DFT results

Within LDA, triclinic Ag2GaBSeS3 in P1 is found to have an E_f of -0.44 eV per atom. Within SevenNet-l3i5 (machine-learned potential), tetragonal Ti3RhNi2 in P4/mmm is found to have an atomic volume of 14.2 Å^3/atom. trigonal BaLaAu2Sn2 in P-3m1 (+1% strain applied along the [0001] axis) was studied in HSE06, where its density of states within about 0.2 eV of the Fermi energy equals 0.538 states/eV per atom. orthorhombic Cu2MgSiSe2Te2 in Fmm2 was studied in PET-OMat-S+D3(BJ) (machine-learned potential) (remark: without LO-TO splitting), where its maximum zone-center phonon frequency (no LO-TO splitting) equals 381 cm^-1. hexagonal ZrCuSn in P6_3mc was studied in HSE06, where its E_f equals -0.47 eV per atom. BaSb2Te4 in R-3m was studied in DD-RSH-CAM, where its calculated minimum direct band gap equals 0.654 eV. tetragonal InB2AlN4 in I-4 was studied in PBEsol, where its S-wave velocity of the polycrystalline material equals 5.327 km/s and its elastic Debye temperature θ_D equals 854.3 K. Within WC, rhombohedral MgTiN2 in R-3m (biaxial ε_∥ = +3%, (0001) plane) is found to have a calculated minimum direct band gap of 1.382 eV.